Task: estimate the PBEsol result for orthorhombic Al6 Nb4 Si3 Zn3 [Pmm2] ((010) biaxial strain, ε = -1%).
Answer: density of states within about 0.4 eV of the Fermi energy 0.266 states/eV per atom, strain energy 2.633 meV per atom and direction-averaged in-plane stress σ_ip (positive for tension) -2.652 GPa

Q: What does PBE give for monoclinic Fe7 Ni3 Rh4 [Pm]?
A: The density of states within about 0.4 eV of the Fermi energy is 1.063 states/eV per atom, the degree of spin polarisation around E_F is -6.74 % and the highest spin magnetic moment among all atomic sites is 2.646 μ_B.

Q: What does LDA give for trigonal C5 Ge3 Pb4 Sn4 [P3m1]?
A: The density of states within about 0.4 eV of the Fermi energy is 0.310 states/eV per atom.

Task: estimate the PBEsol result for trigonal ordered Hf0.375Zr0.625N [P3m1].
Answer: density of states within about 0.4 eV of the Fermi energy 0.258 states/eV per atom

Task: estimate the PBEsol result for trigonal Mo5 N6 Ti1 [P-3m1].
Answer: density of states within about 0.4 eV of the Fermi energy 0.639 states/eV per atom

Q: What does LDA give for orthorhombic Ca1 Ce1 Cu1 O4 [Aem2]?
A: The density of states within about 0.4 eV of the Fermi energy is 0.354 states/eV per atom.

Task: estimate the PBE result for orthorhombic Co3 Pd1 [Imm2] (nonmagnetic calculation) (remark: doubtful).
Answer: density of states within about 0.4 eV of the Fermi energy 2.674 states/eV per atom and energy relative to the ferromagnetically initialized state 357.1 meV per Co atom

Q: What does LAK give for orthorhombic N8 Ta1 W7 [Fmm2]?
A: The density of states within about 0.4 eV of the Fermi energy is 0.459 states/eV per atom.

Task: estimate the PBEsol result for orthorhombic Ag1 As2 Cu1 S2 [Pmn21] (uniaxial [100] strain of -0.5%).
Answer: density of states within about 0.4 eV of the Fermi energy 0.094 states/eV per atom, strain energy 0.096 meV per atom and uniaxial stress σ (positive in tension) -0.274 GPa

Task: estimate the PBEsol result for Si3C2Ge [P3m1] (at 5 GPa).
Answer: density of states within about 0.4 eV of the Fermi energy 0.166 states/eV per atom

Q: What does GFN1-xTB (tight binding) give for NbW2MoS8 [P3m1] (-3% biaxial strain in the (0001) plane)?
A: The density of states within about 0.4 eV of the Fermi energy is 0.255 states/eV per atom, the strain energy is 20.05 meV per atom and the direction-averaged in-plane stress σ_ip (positive for tension) is -6.761 GPa.

Q: What does rev-vdW-DF2 give for tetragonal Fe1 Te2 Zn1 [P-4m2] (uniaxial [110] strain of +2.4%) (remark: doubtful)?
A: The density of states within about 0.4 eV of the Fermi energy is 0.805 states/eV per atom.